We ran DFT-PBEsol on Ba4PdO6 (R-3c) (remark: doubtful: it includes the strain energy of another functional's geometry) and found that its formation energy is -2.16 eV per atom. We ran PET-OMAD-S (machine-learned potential) on SnGeSeTe (Pm, No. 6) (remark: doubtful: it includes the strain energy of another functional's geometry) and found that its formation energy is -0.22 eV per atom.